DFT results

| compound | system | functional | remark | result |
|---|---|---|---|---|
| (101) surface of α-cristobalite SiO₂ with 4.9 Q³ silanols/nm² | band of the Hf-O stretch of OH bonded to Hf (the 3rd highest in wavenumber of 3 such; 2 modes per cell) at the reacting site before the step Hf-O-H* + HfCl4 → Hf-O-HfCl3* + HCl (earlier: HfCl4 binds at O-H and loses Cl as HCl, then H2O replaces the grafted group's Cl with OH, releasing HCl (three times)), lateral cell size 1.6 nm² | GGA-PBEsol | not checked against measurements | I_IR per cell (E ⊥ surface) 2.3 km/mol |
| Ge(100)-(2×1), with one H on each dimer atom | band of the Hf-N stretch of N bonded to two C and Hf (mixed with the rock of CH3 bonded to C; the higher in wavenumber of 2 such; one mode per cell) at the reacting site after the step Ge-H* + Hf(NEtMe)4 → Ge-Hf(NEtMe)3* + HNEtMe, 1.3 nm² cell | rev-vdW-DF2 | not checked against measurements; the product may have lower forms | I_IR per cell (E ⊥ surface) 7.8 km/mol |
| hydroxylated α-Al2O3(0001), with 15.3 bridging OH per nm² | band of the antisymmetric Mo-O stretch of O bonded to two Al and Mo (mixed with the bend of OH bonded to two Al; skeletal bend at Al bonded to six O; one mode per cell) at the reacting site after the step O-H* + O-MoF5* → (O)2MoF4* + HF (earlier: MoF6 binds at O-H and loses F as HF), 1.4 nm² cell | r2SCAN+rVV10 | not checked against measurements; the product may have lower forms; less sure, as it couples to atoms that were held | I_IR per cell (E ⊥ surface) 21 km/mol |
| a-HfO₂ (6.7 OH/nm²) | band of the bend of OH bonded to Hf (mixed with the bend of OH bonded to two Hf; the lower in wavenumber of 2 such; one mode per cell), lateral cell size 1.2 nm² | rev-vdW-DF2 | not checked against measurements; one small patch, and a learned potential made the glass | I_IR per cell (E ⊥ surface) 6.7 km/mol |
| otherwise H-terminated Si(001)-2×1 | band of the wag of SiH2 bonded to C and Cl (one mode per cell) at the reacting site after the step SiH2Cl2(g) → SiH2Cl* + Cl* (at the two atoms of one dimer (bare Si and bare C)), lateral cell size 2.4 nm² | rev-vdW-DF2 | not checked against measurements; the product may have lower forms | I_IR per cell (E ⊥ surface) 73 km/mol |
| (0001) face of beta-Si₃N₄ carrying 6.0 NH₂ sites and 6.0 NH sites per nm² | band of the symmetric N-H stretch of weakly hydrogen-bonded NH2 bonded to Si (one mode per cell) at the reacting site after the step N-MoCl4* + NH3 → N-MoCl3(NH2)* + HCl (earlier: MoCl5 binds at N-H and loses Cl as HCl; one surface proton had also moved), lateral cell size 1.5 nm² | GGA-PBEsol | not checked against measurements; the product may have lower forms | I_IR per cell (E ⊥ surface) 0.2 km/mol |
| adsorbate-free Ru(0001) | band of the N-H stretch of NH bonded to C and Ru (one mode per cell) at the reacting site after the step aniline → NHPh* + H* (aniline dissociates at a bond to H), lateral cell size 1.0 nm² | rev-vdW-DF2 | not checked against measurements; the product may have lower forms | I_IR per cell (E ⊥ surface) 0.3 km/mol |
| GaN(101̄0) surface with each top-layer Ga capped by one NH₂ and each top-layer N by one H | band of the symmetric N-H stretch of weakly hydrogen-bonded NH2 bonded to Ga (6 modes per cell), lateral cell size 1.0 nm² | GGA-PBEsol | not checked against measurements | I_IR per cell (E ⊥ surface) 0.0 km/mol |
| adsorbate-free Cu(111) | band of the antisymmetric C-H stretch of CH2 bonded to C and S (mixed with the antisymmetric C-H stretch of CH3 bonded to C; one mode per cell) at the reacting site after the step EtSH → SEt* + H* (EtSH dissociates at a bond to H), lateral cell size 0.9 nm² | rev-vdW-DF2 | not checked against measurements; the product may have lower forms | I_IR per cell (E ⊥ surface) 9.9 km/mol |
| bare AlN(10-10) | band of the rock of CH3 bonded to Si (mixed with the rock of CH3 bonded to Al and Si; the 2nd highest in wavenumber of 3 such; 2 modes per cell) at the reacting site after the step SiMe3(NMe2) → SiMe3* + NMe2*, lateral cell size 0.9 nm² | GGA-PBEsol | not checked against measurements; the product may have lower forms; rough, from few k-points | in-plane IR intensity per cell (x + y) 590 km/mol |
| hydroxylated bixbyite In2O3(111), with 3.4 bridging OH per nm² | band of the skeletal bend at Si bonded to three C and O (mixed with the skeletal bend at In bonded to six O; antisymmetric In-O stretch of O bonded to two In and Si; the higher in wavenumber of 2 such; one mode per cell) at the reacting site after the step O-H* + SiMe3(NMe2) → O-SiMe3* + HNMe2, 1.8 nm² cell | GGA-PBEsol | not checked against measurements; the product may have lower forms; less sure, as it couples to atoms that were held | I_IR per cell (E ⊥ surface) 0.4 km/mol |
| hydroxylated hexagonal La2O3(0001), with 10.0 OH per nm² | band of the bend of OH bonded to three La (the 2nd highest in wavenumber of 6 such; one mode per cell), 1.2 nm² cell | r2SCAN+rVV10 | not checked against measurements; one of several forms of this termination | I_IR per cell (E ⊥ surface) 2.2 km/mol |